Computed values

r2SCAN+rVV10 run on molybdenum (100) surface, bare before adsorption, with 2.5 × 10¹⁴ F atoms/cm² adsorbed, simulation cell with a 0.79 nm² cross-section parallel to the surface (remark: a rebuilt layer, which a real surface needn't reach; from a provisional projection; r2SCAN+rVV10's magnetism here may be an artefact) finished: mean ICOHP per F-Mo bond, added F with 2 Mo neighbors = -2.58 eV, average covalent bond order ICOBI between F and Mo for newly added F bonded to 2 Mo = 0.29